DFT results

Crystal, Symmetry, Case, Theory, Remark, Result
all-amorphous HfO2-on-InGaZnO4 stack, -, Zn atom (bonded to 4 O at 1.89 to 2.14 Å; 2.4 Å from the defect's centre; 6.8 Å into the amorphous InGaZnO4 from the interface) at an O vacancy (charge +2; 6.5 Å into the amorphous InGaZnO4 from the interface) in a stack, r2SCAN ΔSCF on HSE06 geometries, atoms' shifts narrowly missed their lab check; one small model of the interface, Zn 2p core-level shift relative to the same atom in the defect-free structure 0.95 eV
amorphous oxide with a metal composition of In:Ga:Zn = 1:3:6, -, "Zn atom (with a share of the trapped electrons; neighbours O at 1.91 and 1.97 Å; nearest metal In at 2.61 Å; 3.76 Å from the defect) at interstitial H (charge -1; as a hydroxyl; nearest metals Zn at 2.4 Å, Zn at 2.4 Å, Zn at 2.6 Å, Ga at 2.7 Å and Ga at 2.8 Å)", r2SCAN ΔSCF, "not checked against measurements; a learned potential made the glass; metals trap two of the electrons, and in HSE06 such forms are almost never as stable as charge +1; includes a lasting rearrangement of the glass; without the cell's charged background, about 0.2 eV higher per unit of positive charge", "EB(Zn 2p) − ⟨EB(Zn 2p, defect-free film)⟩ 0.37 eV"
all-amorphous Al2O3-on-InGaZnO4 stack, -, Zn atom (bonded to 4 O at 1.93 to 2.09 Å; 2.1 Å from the defect's centre; 6.8 Å into the amorphous InGaZnO4 from the interface) at an O vacancy (charge +2; 6.4 Å into the amorphous InGaZnO4 from the interface) in a stack, HSE06 ΔSCF, atoms' shifts narrowly missed their lab check; one small model of the interface; includes a wider rearrangement of the stack; atoms move off their sites; the defect has rebonded away from its first site, Zn 2p core-level shift with respect to the mean binding energy in the interior of a-InGaZnO4 without the defect 0.45 eV
amorphous In-Zn-O with In:Zn = 1:5, -, "Zn atom (neighbours O at 1.94, 1.95, 1.96 and 2.09 Å; nearest metal Zn at 2.91 Å; 2.46 Å from the defect) at interstitial H (charge +1; as a hydroxyl; nearest metals Zn at 2.4 Å, Zn at 2.5 Å, Zn at 2.5 Å, Zn at 2.6 Å and Zn at 2.7 Å)", LAK ΔSCF on r2SCAN geometries, "not checked against measurements; a learned potential made the glass; includes a lasting rearrangement of the glass; without the cell's charged background, about 0.2 eV higher per unit of positive charge", "EB(Zn 2p) − ⟨EB(Zn 2p, defect-free film)⟩ 0.13 eV"
amorphous oxide with a metal composition of In:Ga:Zn = 2:2:1, -, "Zn atom (neighbours O at 1.99, 1.99, 2.07, 2.16 and 2.43 Å; nearest metal Ga at 2.75 Å), no defects, quench #6", HSE06 ΔSCF on r2SCAN geometries, not checked against measurements; a learned potential made the glass, "EB(Zn 2p) − ⟨EB(Zn 2p, defect-free film)⟩ 0.16 eV"
amorphous oxide with a metal composition of In:Ga:Zn = 2:1:3, -, "Zn atom (neighbours O at 1.87, 2.06 and 2.09 Å; H at 1.61 Å; nearest metal Zn at 2.70 Å; 1.61 Å from the defect) at interstitial H (charge -1; as H on metal; nearest metals Zn at 1.6 Å, Zn at 1.9 Å, Zn at 2.1 Å, Zn at 2.3 Å and Zn at 3.0 Å)", r2SCAN ΔSCF, "not checked against measurements; a learned potential made the glass; usually not the lowest form at this charge; without the cell's charged background, about 0.2 eV higher per unit of positive charge", "EB(Zn 2p) − ⟨EB(Zn 2p, defect-free film)⟩ -0.07 eV"
wurtzite ZnO, P63mc, "Mo on Zn's site, charge +4, atom: Zn with 4 O at 1.90 to 2.37 Å, 3.3 Å from the defect", r2SCAN ΔSCF, "such values missed their lab check, which had only other elements", binding-energy shift of the Zn 2p photoemission peak from its position in the defect-free material 2.05 eV; initial-state term of ΔEB(Zn 2p) (defective minus perfect crystal) 2.15 eV; final-state relaxation contribution to the Zn 2p BE shift from the perfect-lattice value -0.10 eV
low-density a-InGaZnO4 (ρ = 5.53 g/cm³), -, "Zn atom (neighbours O at 1.92, 2.03 and 2.06 Å; H at 1.66 Å; nearest metal Ga at 2.94 Å; 1.66 Å from the defect) at an O vacancy holding one H (charge +1; as H on metal; the missing O was bonded to 1 Ga and 2 Zn; nearest metals Ga at 1.7 Å, Zn at 2.0 Å, Ga at 3.0 Å, Zn at 3.1 Å and Ga at 3.7 Å)", LAK ΔSCF on r2SCAN geometries, "not checked against measurements; a learned potential made the glass; without the cell's charged background, about 0.2 eV higher per unit of positive charge", "EB(Zn 2p) − ⟨EB(Zn 2p, defect-free film)⟩ 0.81 eV"
amorphous In-Ga-Zn oxide (In:Ga:Zn = 1:2:1), -, "Zn atom (neighbours O at 1.92, 1.96 and 1.99 Å; H at 1.69 Å; nearest metal Ga at 2.91 Å; 1.69 Å from the defect) at an O vacancy holding one H (charge -1; as H on metal; the missing O was bonded to 1 Ga and 3 Zn; nearest metals Zn at 1.7 Å, Zn at 1.8 Å, Zn at 2.3 Å, Ga at 2.8 Å and In at 3.5 Å)", LAK ΔSCF on r2SCAN geometries, "not checked against measurements; a learned potential made the glass; metals trap two of the electrons, and in HSE06 such forms are almost never as stable as charge +1; without the cell's charged background, about 0.2 eV higher per unit of positive charge", "EB(Zn 2p) − ⟨EB(Zn 2p, defect-free film)⟩ 0.25 eV"
amorphous In-Zn-O with In:Zn = 2:1, -, "Zn atom (neighbours O at 1.94, 1.95 and 1.97 Å; H at 1.78 Å; nearest metal Zn at 2.97 Å; 1.78 Å from the defect) at an O vacancy holding two H (charge 0; as two H on metals; the missing O was bonded to 2 In and 2 Zn; nearest metals In at 2.1 Å, Zn at 2.2 Å, Zn at 2.3 Å, In at 2.3 Å and Zn at 3.3 Å)", LAK ΔSCF on r2SCAN geometries, not checked against measurements; a learned potential made the glass, "EB(Zn 2p) − ⟨EB(Zn 2p, defect-free film)⟩ 0.07 eV"
amorphous In-Zn-O with In:Zn = 1:2, -, "Zn atom (neighbours O at 1.95, 2.00, 2.04 and 2.10 Å; nearest metal Zn at 2.79 Å; 2.59 Å from the defect) at interstitial H (charge +1; as a hydroxyl; nearest metals Zn at 2.4 Å, Zn at 2.6 Å, Zn at 2.6 Å, Zn at 2.6 Å and Zn at 2.7 Å)", r2SCAN ΔSCF, "not checked against measurements; a learned potential made the glass; the structure isn't a minimum in HSE06; without the cell's charged background, about 0.2 eV higher per unit of positive charge", "EB(Zn 2p) − ⟨EB(Zn 2p, defect-free film)⟩ 0.48 eV"
amorphous In-Zn oxide (In:Zn = 5:1), -, "Zn atom (neighbours O at 1.95, 2.01, 2.07 and 2.13 Å; nearest metal Zn at 3.26 Å), defect-free, quenched sample 1", HSE06 ΔSCF on r2SCAN geometries, not checked against measurements; a learned potential made the glass, "EB(Zn 2p) − ⟨EB(Zn 2p, defect-free film)⟩ 0.20 eV"